With HISS, we obtain for F on O's site in amorphous In-Ga-Zn oxide (In:Ga:Zn = 1:2:1) (at an O site originally bonded to Ga at 1.84 Å, Zn at 1.92 Å, In at 2.10 Å) (remark: a learned potential made the glass; not checked against measurements; one site in one model; includes a lasting rearrangement of the glass) a Fermi level, counted upwards from the conduction band minimum, at which the ion takes two electrons and parts into a neutral O vacancy and a distant ion (charge +1) of 0.53 eV. Calculations on intermediate no. 3 in the aqueous reaction of the H₂F₃⁻ anion that cleaves the Si-N bond of Si(NH₂)F₂-NHSiH₃, a silicon-nitride cluster model (3 further explicit waters, etchant at 1 mol/L, associative path; at this point: adduct) with B3LYP-D4/C-PCM yield a Si–N distance to the leaving group of 1.766 Å, a Si–O bond distance (new bond) of 1.925 Å and an angle between the newly formed bond and the leaving-group bond of 91 deg. Calculations on the oxygen vacancy near the interface between Al₂O₃ and As-terminated In₀.₅Ga₀.₅As(001) (1.8 Å into the amorphous Al2O3 from interface 1, the upper As-terminated (001) face of In0.5Ga0.5As against Al2O3, total charge 0, reaction: the O vacancy + H2 → 2 H on its cations) with hybrid DFT (HSE06) (remark: one path at one site in one model; an end point may not be fully relaxed; the path dips below its start; not checked against measurements) yield an EIS − E(site⁰) − E(H₂, gas) of 0.67 eV. With DFT (r2SCAN), we obtain for Hf₀.₂₅Zr₀.₇₅O₂:Ca (Pca2₁, 3.12% cation-site substitution, 1.56% of O sites vacant for charge balance) (stress-free boundary conditions, one quasirandom Zr₂₄Hf₇CaO₆₃ simulation cell, whole-cell polarization switching that swaps polar and spacer layers) (remark: not checked against measurements) a polarisation switching barrier of 45.3 meV per formula unit, a total energy change on polarization reversal with the dopant configuration frozen of 15.9 meV per formula unit and a Ps along c (ΔP/2) of 47.3 μC cm⁻². With RPBE//r²SCAN+rVV10, we obtain for the reaction O-H* + TaF5 → O-TaF4* + HF (first ligand exchange) on hydroxylated α-Al2O3(0001), with 15.3 bridging OH per nm² (1.37 nm² cell) (remark: not checked against measurements) an E_rxn (non-interacting reactants to non-interacting products) of -0.33 eV, an energy of reaction with all products still adsorbed, relative to the isolated reactants of -0.67 eV and an energy change on desorption of the product molecule (adsorbed → gas) of 0.34 eV. With r²SCAN+rVV10, we obtain for F on Se's site in free-standing monolayer GeSe (puckered) (remark: the same atoms are lower as another defect; such values missed their lab check) an E(-/0) - E_VBM of 0.76 eV, an E_CBM - E(-/0) of 0.85 eV and a vacuum-aligned ε(0/-1) of -4.23 eV. Calculations on the reaction SiH2Cl* → SiH2* + Cl* (decomposition of an adsorbed fragment; the group's Cl moves to a surface Si atom that is three or more bonds from its site, and its Si atom bonds to a surface Si atom that is two bonds from its site) at the two atoms of one dimer (Ge-SiH2Cl and Ge-Cl) on otherwise clean Si(001)-2×1 (2.36 nm² cell) with r²SCAN+rVV10 (remark: this method missed its lab check on barriers; a state with two lone dangling bonds may have a lower, spin-polarized form; the reference surface relaxed to a lower form) yield an E_act of 0.54 eV and an activation energy of the reverse reaction of 1.18 eV. Calculations on substitutional Hf_Si near the interface of HfO₂ with an Si(001) substrate (2.7 Å into the Si from interface 2, the lower (001) face of Si against HfO2, at a site bonded to 4 Si) with hybrid DFT (HSE06) (remark: one site in one model; one charge is only metastable; includes a wider rearrangement of the stack; not converged with the cell's size; its depth differs with its charge) yield a +2/+1 trap level above the silicon valence band edge of -0.21 eV, an Ec − E(+2/+1), Si of 1.33 eV, a thermodynamic transition level ε(+2/+1) relative to the valence band maximum of amorphous HfO₂ of 2.63 eV and a trap depth below the conduction band of amorphous HfO₂, +2/+1 transition of 2.92 eV. Calculations on polar orthorhombic (Pca21) HfO2 with Si on 6.25% of the cation sites and Ce on 6.25% of the cation sites (stress-free, one quasi-random Hf28Si2Ce2O64 cell, uniform polarization reversal through the tetragonal structure) with r²SCAN+rVV10 (remark: not checked against measurements; the tetragonal structure is distorted; the reversed state isn't stable) yield a barrier to reach the tetragonal phase of 12.4 meV per formula unit. With LAK on r²SCAN geometries, we obtain for an H atom (neighbours Zn at 1.64 Å (which has 3 O), Zn at 1.75 Å (3 O); nearest O at 2.68 and 2.70 Å) at an O vacancy holding one H (charge +1; as H on metal; the missing O was bonded to 1 Ga and 3 Zn; nearest metals Zn at 1.6 Å, Ga at 2.3 Å, Zn at 2.5 Å, Ga at 3.0 Å and Zn at 3.2 Å) in amorphous phase of In-Ga-Zn-O with 1:3:6 cation stoichiometry (remark: such values missed their lab check, which had only other elements; a learned potential made the glass; the sign means little, as η is near 1) a ²H QCC (C_Q) of 0.045 MHz and a ηQ of 0.84. Calculations on interstitial H near the interface of Al2SiO5 on GaN(0001) (2.8 Å into the amorphous Al2SiO5 from interface 2, the N face, (000-1), of GaN against Al2SiO5, bonded to 1 O at charge +1, bonded to 1 Al at charge -1) with DFT (r2SCAN) (remark: one site in one model; its depth differs with its charge; the same calculation in HSE06 missed its lab check) yield an ε(+1/-1) − E_VBM, GaN of 2.13 eV. Calculations on SiH₃Cl* → SiH₃* + Cl* on the Ni-terminated (100) surface of δ-Ni₂Si (b < a < c setting) with 2.9 PF₃/nm² preadsorbed (A = 1.05 nm²) with r²SCAN+rVV10//rev-vdW-DF2 (remark: not checked against measurements; an adsorbed state may be short-lived; it may split as it lands; the layer rearranges into a higher form than its reference, and a lower one may exist) yield a reaction energy E_rxn, non-interacting separate adsorbates of -0.52 eV. Calculations on the band of the rock of CH3 bonded to C (mixed with the symmetric N-C stretch of CH bonded to two C and N; the 5th highest in wavenumber of 8 such; one mode per cell) at the reacting site after the step SiH3(NiPr2) → SiH3* + NiPr2* on Mo(110) with no preadsorbed species (simulation cell of 1.1 nm²) with r²SCAN+rVV10 (remark: the product may have lower forms) yield a proportion of the band due to the named motion of 60 %. With DFT (r2SCAN), we obtain for a Zn atom (bonded to 4 O; 3.16 Å from the defect) at an O vacancy (charge 0; the missing O was bonded to 1 In and 2 Ga; nearest metals Ga at 1.6 Å, Ga at 1.8 Å, In at 2.5 Å, Ga at 3.0 Å and Zn at 3.2 Å) in amorphous phase of In-Ga-Zn-O with 1:3:2 cation stoichiometry (remark: such values missed their lab check; a learned potential made the glass) a C_Q(⁶⁷Zn) of 14.4 MHz and a ηQ of 0.31. With ωB97M-V/C-PCM//B3LYP-D4, we obtain for Si-Ge bond breaking by H2O, with assistance from H₃PO₄, in the water-solvated Si(GeH₃)₃-GeH₃ cluster model of SiGe (3 extra explicit H2O, [etchant] = 1 M, direct route, no adduct) (remark: this method missed its lab check; no saddle was found, so a constrained structure stands in for it) a relative free energy of the first TS at 25 °C (Si–O formation, Si–Ge rupture and H transfer, separated reactants taken as zero) of 146.6 kJ mol⁻¹. Calculations on an O atom (bonded to 1 Ga and 3 Zn; 3.34 Å from the defect) at an O vacancy with one H 3.2 Å away (charge -1; as H on metal; the missing O was bonded to 3 In and 1 Ga; the metals nearest to the vacant site are Zn at 1.4 Å, In at 1.8 Å, In at 2.3 Å, Ga at 3.0 Å and Ga at 3.5 Å) in InGaZnO₄ (amorphous, low density, 5.53 g/cm³) with DFT (r2SCAN) (remark: not checked against measurements; a learned potential made the glass; metals trap two of the electrons, and in HSE06 such forms are almost never as stable as charge +1; includes a lasting rearrangement of the glass; without the cell's charged background, about 0.2 eV higher per unit of positive charge; with the core hole its sign may differ) yield an initial-state O 1s core-level shift (CLS) from the mean O binding energy in the defect-free film of 0.43 eV and an initial-state O 1s core-level shift (CLS) from the same atom's binding energy in the pristine structure of -0.18 eV. With PBEsol ΔSCF on r²SCAN+rVV10 geometries, we obtain for a C atom (bonded to 2 H and 2 C; one of 4 alike) of intact adsorbed HexSH on hydroxylated monoclinic ZrO2(-111), with 4.5 bridging OH per nm² (coverage 0.75 per nm²) (remark: its lab check passed, but had no case like this; at best metastable, as a reacted form is lower) an EB(C 1s) (adsorbate-free surface E_vac = 0, calibrated to one experimental line) of 289.80 eV. With TASK on r²SCAN geometries, we obtain for F-43m CdTe containing 4.5×10²⁰ cm⁻³ of Cl_Te defects (3.12% of Te sites) (without spin-orbit coupling, r2SCAN+rVV10 cell size and shape kept as before doping, periodically spaced neutral dopants) (remark: the same calculation in HSE06 missed its lab check) a calculated shift in band-gap energy when the undoped host is given as many electrons, balanced by a uniform positive background charge of -0.032 eV. Calculations on the Nᵢ-Ti(Hf) complex in baddeleyite-type HfO₂ (charge 0, spin 1/2, about C1 symmetry, nucleus: Ti with 7 O at 1.94 to 2.54 Å and 1 N at 2.04 Å, part of the defect, 2.04 Å from the atom with the most spin) with PBEsol on HSE06 geometries (remark: this charge is never the stable one) yield a Voronoi spin population of the atom of -0.027 electrons. With rev-vdW-DF2, we obtain for an ordered monolayer of the carboxylic acid C12H24O2 (R-COOH → RCOO* + ½ H2, R = undecyl) on unmodified RuAl (110) surface (5.32 molecules/nm², 2 per cell) (remark: not checked against measurements; r2SCAN+rVV10's magnetism here may be an artefact) a grafting energy per molecule from the vapour onto the ungrafted surface (favourable when negative) of -2.21 eV, an area-normalized reaction energy with respect to the uncoated substrate and the vapor (negative values favorable) of -11.7 eV/nm² and a bare-substrate work function of 4.94 eV. Calculations on TS1 for H₃O⁺ acid hydrolysis of the In-As bond in In(OH)₂(H₂O)-AsH₂, an InAs cluster model, in water (1 further explicit water, etchant at 1 mol/L, hydrolysis; at this point: 3 H transfers) with ωB97M-V/SMD//B3LYP-D4 yield a Wiberg bond index (WBI) for the In-As bond to the departing group of 0.80, an intrinsic atomic orbital (IAO) charge on the In center of 1.45 e and a q_IAO(leaving As) of 0.11 e. With PBEsol with a finer k-mesh on r²SCAN+rVV10 geometries, we obtain for a shorted MIM capacitor with a wurtzite Al₀.₆₇Sc₀.₃₃N(0001) dielectric and W(110) electrodes (8 cation planes thick, ordered alloy with zigzag chains of the rarer cation, bcc W strained to fit the film, abrupt single-domain model, with 1/3 N added for each outermost cation at its top interface, polarized away from the top interface) (remark: the same calculation in HSE06 missed its lab check) an n-type Schottky barrier with polarisation pointing away from the interface of 0.96 eV, an n-type Schottky barrier with polarisation pointing towards the interface of 1.20 eV, a hole SBH at the interface on the tail side of the polarization vector of 1.88 eV and a hole barrier height for polarization directed toward the interface of 1.63 eV. With r²SCAN with a full core hole, we obtain for an O atom (neighbours Ga at 1.90 Å (which has 4 O), Ga at 1.90 Å (4 O), Ga at 1.95 Å (4 O); 2.37 Å from the defect) at an O vacancy (charge +2; the missing O was bonded to 2 Ga and 2 Zn; nearest metals Ga at 2.2 Å, Zn at 2.4 Å, Ga at 2.4 Å, Zn at 2.7 Å and Zn at 2.8 Å) in amorphous Ga-Zn mixed oxide with a molar Ga-to-Zn ratio of 2:1 (remark: such values missed their lab check; a learned potential made the glass) an oxygen K-edge absorption threshold shift ΔE relative to the same atom in the absence of the defect of 0.01 eV and a ΔE_centroid (O K-edge XAS, relative to the same atom without the defect) of 0.02 eV. Calculations on S on O's site next to S on O's site in beta-Ga2O3 (space group C2/m) (charge +1, spin 1/2, on the O site with 3 Ga at a mean 1.91 Å and the O site with 3 Ga at a mean 1.91 Å, about Ci symmetry, nucleus: Ga with 3 O at 1.81 to 1.83 Å and 1 S at 2.22 Å, 2.22 Å from the atom with the most spin, mean of 2 alike) with hybrid DFT (HSE06) (remark: this charge is never the stable one; the isotropic part lacks core polarization) yield a ⁶⁹Ga A-tensor eigenvalue of least magnitude of -24.7 MHz, an intermediate-magnitude principal value of the ⁶⁹Ga hyperfine tensor of -27.0 MHz and a principal value of A(⁶⁹Ga) with the greatest magnitude of -29.9 MHz. Calculations on an Al atom (bonded to 4 O at 1.79 to 1.91 Å and 1 Cl at 2.32 Å; bonded to the added Cl; 2.1 Å into the amorphous Al2O3 from the interface) at an As dangling bond (backed by two Ga) with added Cl (charge 0; 0.5 Å into the GaAs from the interface) in a stack of Al₂O₃ on arsenic-terminated (001) GaAs with PBEsol ΔSCF on HSE06 geometries (remark: atoms' shifts narrowly missed their lab check; one small model of the interface; the passivant doesn't stay bonded at the defect; the defect has rebonded away from its first site; the frozen core made Al's shifts 12% off in test molecules) yield a defect-induced shift in the Al 2p binding energy of the same atom of -0.21 eV, an Al 2p core-level shift in the initial-state approximation, with respect to the same atom in the absence of the defect of -0.11 eV and a screening part of the defect-induced Al 2p core-level shift (same atom, with vs. without the defect) of -0.10 eV. Calculations on the vapor-phase conversion of NiCl₂ and SiCl₃ into NiCl and SiCl₄ by an abstraction mechanism with ωB97X-D3(BJ) yield a R_Ni–Cl (reacting bond in reactant 1) of 2.07 Å, a Mayer bond order of the reacting Ni-Cl bond in the first reactant of 1.15 and a net charge on the Ni atom in reactant 1 by Hirshfeld partitioning of 0.41 e. With r²SCAN+rVV10, we obtain for a 6-atom Re cluster on bare β-Si₃N₄(0001) (minimum-energy configuration found, non-reacted with the surface) (remark: this method missed its lab check; the surface is metastable, as it has a lower form) an energy gain per atom on clustering of isolated adatoms (positive if clustering is favorable) of 0.46 eV, an adatom detachment energy (one atom, final state an isolated adatom) of 0.79 eV, a formation energy per metal atom (reference: bulk metal) of 1.74 eV, an average binding energy per atom of the supported cluster, free-atom reference (positive = bound) of 6.21 eV and a splitting energy into 3-atom + 3-atom adsorbed clusters of -2.13 eV. With ωB97M-V//ωB97X-D3(BJ), we obtain for the gas-phase dissociation Ti(MeCp)H3⁺ (rearranged) → TiH3⁺ (rearranged) + MeCp (remark: not checked against measurements; unsure, as CCSD(T) disagrees) a dissociation energy at 0 K of 3.27 eV. Calculations on an O atom (bonded to 1 In, 1 Ga and 1 Zn at 1.89 to 2.07 Å) in amorphous phase of In-Ga-Zn-O with 1:4:1 cation stoichiometry (defect-free, melt-quenched sample 3) with LAK on r²SCAN geometries (remark: such values missed their lab check; a learned potential made the glass) yield a ¹⁷O quadrupolar coupling constant C_Q of 4.57 MHz. With r²SCAN+rVV10//rev-vdW-DF2, we obtain for the reaction Ir(acac)2* + H* → Ir(acac)* + Hacac* on Ir(211) (Hacac: acetylacetone (enol), acac: acetylacetonate) (remark: the same calculation in rev-vdW-DF2 missed its lab check; the saddle is only one stage's, and another may be higher; the barrier may be far too high, as the path may not begin at the reactant's lowest pose; DFT didn't follow the whole path) a ΔE‡ from the separately adsorbed reactants of 1.72 eV. With CCSD(T)//ωB97X-D3(BJ), we obtain for the gas-phase reaction WH₃Cl₃ + H₂ → WH₄Cl₂ + HCl (remark: the same calculation in ωB97M-V missed its lab check on activation energies; a lower saddle may exist; its basis overbinds saddles with such heavy atoms, so the barrier is probably too low) an enthalpy of activation at 298 K (singlet pathway, from separated reactants) of 124.9 kJ mol⁻¹. Calculations on the gas-phase reaction Al(CH₃)(OH)Cl + H₂O → Al(OH)₂Cl + CH₄ with CCSD(T)//ωB97X-D3(BJ) (remark: the same calculation in ωB97M-V missed its lab check on activation energies) yield an enthalpy of activation at 298 K (singlet pathway, from separated reactants) of -1.9 kJ mol⁻¹.